Simulation summary

An O atom (bonded to 1 In and 2 Ga; 3.46 Å from the defect) at an O vacancy (charge 0; the missing O was bonded to 1 Ga and 2 Zn; nearest metals Ga at 1.4 Å, Zn at 1.8 Å, Ga at 2.9 Å, Zn at 3.1 Å and Ga at 3.8 Å) in amorphous InGaZnO$_4$ with a low mass density of 5.53 g cm⁻³ was studied in r2SCAN (remark: such values missed their lab check; a learned potential made the glass), where its ¹⁷O quadrupole coupling constant (C_Q) equals 5.47 MHz and its quadrupole asymmetry parameter η equals 0.15.